Calculated properties

4H-SiC, vanadium substituting for Si, 4H polytype, charge 0, spin 1/2, on the quasi-cubic site of Si, about Cs symmetry, nucleus: Si with 4 C at 1.87 to 1.90 Å, 3.07 Å from the atom with the most spin, mean of 2 alike / DD-PBE0 on HSE06 geometries / local spin population from Voronoi analysis: 0.007 electrons
monoclinic HfO₂, Y–W defect pair (Y_Hf–W_Hf), charge -1, spin 1, about C1 symmetry, nucleus: Y with 7 O at 2.17 to 2.36 Å, part of the defect, 3.31 Å from the atom with the most spin / DFT-HSE06 / local spin population from Voronoi analysis: 0.001 electrons / atomic s spin population ρs (PAW sphere): 0.001 electrons / p-projected spin magnetization within the atom's PAW sphere: 0.001 electrons / Nd↑ − Nd↓ in the atom's PAW sphere: 0.001 electrons / f-projected spin magnetization within the atom's PAW sphere: 0.001 electrons
alpha-Ge, vacancy–Ga defect pair (V_Ge–Ga_Ge), at the measured lattice, charge -2, spin 1/2, about Cs symmetry, nucleus: Ge with 4 Ge at 2.45 Å, 4.29 Å from the atom with the most spin, mean of 2 alike / r2SCAN on HSE06 geometries (remark: probably depends on the cell's size; sensitive to the k-mesh) / local spin population from Voronoi analysis: 0.018 electrons
zincblende GaP (F4̄3m), Ru substituting for Ga (Ru_Ga), charge -1, spin 1, about C3v symmetry, nucleus: P with 4 Ga at 2.36 to 2.38 Å, 5.98 Å from the atom with the most spin, mean of 3 alike / DFT-HSE06 (remark: the ground state is unsure) / local spin population from Voronoi analysis: 0.007 electrons / atomic s spin population ρs (PAW sphere): 0.001 electrons / p-projected spin magnetization within the atom's PAW sphere: 0.003 electrons
c-Si, Te–Ge defect pair (Te_Si–Ge_Si), charge +1, spin 1/2, about C3v symmetry, nucleus: Si with 4 Si at 2.35 to 2.36 Å, 10.06 Å from the atom with the most spin, mean of 3 alike / DFT-HSE06 (remark: probably depends on the cell's size; sensitive to the k-mesh) / local spin population from Voronoi analysis: 0.005 electrons / atomic s spin population ρs (PAW sphere): 0.002 electrons / p-projected spin magnetization within the atom's PAW sphere: 0.001 electrons
ordered Hf₀.₅Zr₀.₅O₂ (Pc), F–F defect pair (F_O–F_O), polar orthorhombic phase, Hf and Zr in alternate (001) planes, charge -1, spin 1/2, on the O site with 1 Hf and 2 Zr at a mean 2.11 Å and the O site with 1 Hf and 2 Zr at a mean 2.11 Å, about C1 symmetry, nucleus: F with 1 Hf at 2.19 Å, 2 Zr at 2.20 to 2.34 Å and 1 O at 2.49 Å, part of the defect, 2.2 Å from the atom with the most spin / PBEsol on HSE06 geometries (remark: this charge is never the stable one) / local spin population from Voronoi analysis: 0.053 electrons
zircon-type HfSiO₄, Y–B defect pair (Y_Hf–B_Si), charge -1, spin 1/2, about Cs symmetry, nucleus: O with 1 B at 1.48 Å, 1 Hf at 2.20 Å and 1 Y at 2.44 Å, with the most spin / r2SCAN on HSE06 geometries / local spin population from Voronoi analysis: 0.462 electrons
rutile SnO₂, In–In defect pair (In_Sn–In_Sn), charge +1, spin 3/2, about C1 symmetry, nucleus: Sn with 6 O at 2.00 to 2.13 Å, 2.13 Å from the atom with the most spin / r2SCAN on HSE06 geometries (remark: a lower, rearranged state exists; a state with opposed spins is lower; the ground state is unsure) / local spin population from Voronoi analysis: -0.008 electrons
beta-Si₃N₄ (P6₃/m), Si–O defect pair (Si_N–O_N), charge -1, spin 1/2, on the N site with 3 Si at a mean 1.74 Å and the N site with 3 Si at a mean 1.74 Å, about C1 symmetry, nucleus: Si with 3 N at 1.75 to 1.76 Å and 1 Si at 2.19 Å, 2.86 Å from the atom with the most spin / DFT-HSE06 / local spin population from Voronoi analysis: 0.013 electrons / atomic s spin population ρs (PAW sphere): 0.004 electrons / p-projected spin magnetization within the atom's PAW sphere: 0.004 electrons / Nd↑ − Nd↓ in the atom's PAW sphere: 0.001 electrons
monoclinic ZrO2 (P21/c), Sc on Zr's site next to interstitial H, charge -1, spin 1/2, about C1 symmetry, nucleus: Zr with 7 O at 2.13 to 2.26 Å, with the most spin / DD-PBE0 on HSE06 geometries (remark: this charge is never the stable one) / local spin population from Voronoi analysis: 0.342 electrons
cubic Y₂O₃, Zr–Si defect pair (Zr_Y–Si_Y), charge +1, spin 1/2, on the Y site with 6 O at a mean 2.28 Å and the Y site with 6 O at a mean 2.28 Å, about C1 symmetry, nucleus: Y with 6 O at 2.21 to 2.66 Å, 3.98 Å from the atom with the most spin / r2SCAN on HSE06 geometries (remark: this charge is never the stable one) / local spin population from Voronoi analysis: 0.126 electrons